First-principles data

ScYTe3 (P2_1/m, no. 11) / r2SCAN+rVV10+SOC (remark: doubtful: it includes the strain energy of another functional's geometry) / E_f -1.52 eV atom⁻¹